r²SCAN+D3(BJ) gives I2BrF (space group No. 12) a mean distance from Br to its 2 nearest neighbours of 2.664 Å and a mean distance from F to its 2 nearest neighbours of 2.209 Å. PBEsol gives Cd2Br3Cl3 (space group C2) a mean distance from Br to its 2 nearest neighbours of 2.526 Å and a mean distance from Cl to its 2 nearest neighbours of 2.456 Å. HSE06 gives TlCdInI2Br4 (space group No. 5) a mean distance from Br to its 2 nearest neighbours of 2.760 Å and a mean distance from I to its 2 nearest neighbours of 2.934 Å. HSE06 gives RbCdIrBr5Cl (space group No. 1) a mean distance from Br to its 2 nearest neighbours of 2.635 Å. r²SCAN+D3(BJ) gives Hf2Se4BrCl3 (space group No. 1) a mean distance from Br to its 2 nearest neighbours of 2.739 Å. r2SCAN predicts that Cs2CaBrClI2 (space group Immm) has a mean distance from Br to its 2 nearest neighbours of 2.871 Å. r2SCAN predicts that CsLiTeBrCl5 (space group No. 1) has a mean distance from Br to its 2 nearest neighbours of 2.816 Å. r²SCAN+D3(BJ) gives HfSe2BrCl (space group P1) a mean distance from Br to its 2 nearest neighbours of 2.736 Å.